First-principles data

Formula & Symmetry & System & Theory & Remark & Result \\
\hline
ordered Na$_{0.5}$Li$_{0.5}$AuBr$_2$ & P2/m & - & LDA & doubtful & harmonic mean of the directional hole effective masses 1.328 m_e \\
ZrCu$_2$S$_3$ & C2/m & - & r2SCAN & doubtful & harmonic mean of the directional hole effective masses 1.075 m_e \\
ZnSnS$_2$ & Cm & 2D sheet, N = 2 layers & rVV10 & - & harmonic mean of the directional hole effective masses 3.477 m_e \\
ordered CuIn$_{0.5}$Al$_{0.5}$Te$_2$ & I-42m & - & r2SCAN+SOC & - & harmonic mean of the directional hole effective masses 0.181 m_e \\
KGaSe2 & C2/c & - & r2SCAN & - & harmonic mean of the directional hole effective masses 1.165 m_e; Hill shear modulus 8.99 GPa; modulus of elasticity (Hill average) 22.88 GPa; Poisson's ratio (Voigt–Reuss–Hill average) 0.273; longitudinal sound speed in the polycrystalline material 2.805 km/s; transverse acoustic velocity v$_T$ in polycrystalline form 1.568 km/s \\
Ca$_6$SbP$_5$ & P31m & - & r2SCAN & - & harmonic mean of the directional hole effective masses 0.496 m_e; median ħω of optical transitions 4.079 eV; excess enthalpy over a mechanical mixture of P-62m CaP and P-62m CaSb 42.38 meV atom⁻¹ \\
CaZnS2 & Pmmn & - & optB88-vdW+U & - & harmonic mean of the directional hole effective masses 0.549 m_e \\
CdNi$_3$O$_7$ & R-3 & - & r2SCAN & - & harmonic mean of the directional hole effective masses 6.986 m_e \\
ordered Sn$_{0.4}$Ge$_{0.6}$Se$_{0.2}$Te$_{0.8}$ & R3m & - & r2SCAN+rVV10 & - & harmonic mean of the directional hole effective masses 0.393 m_e \\
YNa$_2$KBr$_3$Cl$_3$ & P1 & - & SCAN & doubtful & harmonic mean of the directional hole effective masses 5.584 m_e \\
ordered AlP$_{0.25}$As$_{0.25}$Sb$_{0.5}$ & P3m1 & - & EV93 & - & harmonic mean of the directional hole effective masses 0.297 m_e \\
Cs$_2$H$_2$SSe & P-1 & - & PBEsol & doubtful & harmonic mean of the directional hole effective masses 1.011 m_e \\
GaRbSbH & P3m1 & - & HSE06 & doubtful & harmonic mean of the directional hole effective masses 0.150 m_e \\
VTaMgO$_6$ & Cm & - & rSCAN & - & harmonic mean of the directional hole effective masses 2.095 m_e \\
Al$_3$B$_5$N$_5$P$_3$ & Cm & - & rVV10 & - & harmonic mean of the directional hole effective masses 0.510 m_e \\
ordered Cs$_{0.5}$K$_{0.5}$CdSb & P-3m1 & - & r2SCAN+SOC & doubtful: the gap is so narrow that the bands may be inverted & harmonic mean of the directional hole effective masses 0.048 m_e \\
InCaClBr$_2$ & Cmcm & - & r2SCAN+SOC & - & harmonic mean of the directional hole effective masses 1.397 m_e \\
Y$_2$Ba$_2$Te$_3$SeH$_2$ & Fmmm & - & SG4 & - & harmonic mean of the directional hole effective masses 0.274 m_e; excess enthalpy over a mechanical mixture of P4/mmm BaYSe$_2$H and P4/mmm BaYTe$_2$H 9.684 meV atom⁻¹ \\
Mn$_3$LiNaTe$_4$ & Cm & - & SCAN & - & harmonic mean of the directional hole effective masses 0.392 m_e; largest atomic spin magnetic moment 4.431 Bohr magnetons \\
Ba$_4$As$_2$Se & Fd-3m & - & PBEsol & doubtful & harmonic mean of the directional hole effective masses 1.456 m_e \\
ZrOTe & P4/nmm & sheet, 2 layers & rVV10 & - & harmonic mean of the directional hole effective masses 0.338 m_e \\
Ba4Ca2SnGeTe8 & C2/m & - & PBEsol & doubtful & harmonic mean of the directional hole effective masses 0.695 m_e \\
Ga$_5$InTe$_3$Se$_3$ & Cm & - & r2SCAN+D3(BJ)+SOC & - & harmonic mean of the directional hole effective masses 0.430 m_e \\
HgAl2SnO6 & R-3 & - & HSE06 & - & harmonic mean of the directional hole effective masses 2.016 m_e \\
Na10CuAgAs4 & P2/m & - & PBEsol & - & harmonic mean of the directional hole effective masses 0.475 m_e; Hill shear modulus 10.61 GPa; modulus of elasticity (Hill average) 28.20 GPa; ω$_{max}$(Γ) of the simulation cell 283.4 cm-1; median ħω of optical transitions 2.898 eV; excess enthalpy over a mechanical mixture of R-3m Na$_5$AgAs$_2$ and R-3m Na$_5$CuAs$_2$ 1.216 meV atom⁻¹ \\
Ca3NbVO8 & Cm & - & PBEsol & - & harmonic mean of the directional hole effective masses 2.414 m_e \\
ScRa$_2$SbO$_6$ & Fm-3m & - & PBEsol & doubtful & harmonic mean of the directional hole effective masses 1.296 m_e \\
gamma-H$_4$NBr & P4/nmm & - & mBEEF & doubtful & harmonic mean of the directional hole effective masses 1.475 m_e \\
germanium monoxide & Imm2 & 2D sheet, N = 4 layers & LDA & - & harmonic mean of the directional hole effective masses 2.407 m_e \\
CsVCl6 & C2/m & - & WC & doubtful & harmonic mean of the directional hole effective masses 3.106 m_e \\
ordered Rb$_2$S$_{0.5}$Se$_{0.5}$ & P4/mmm & - & PBEsol & doubtful & harmonic mean of the directional hole effective masses 2.580 m_e \\
TcRb$_2$CsO$_4$ & I-42m & - & vdW-DF2 & doubtful & harmonic mean of the directional hole effective masses 6.022 m_e \\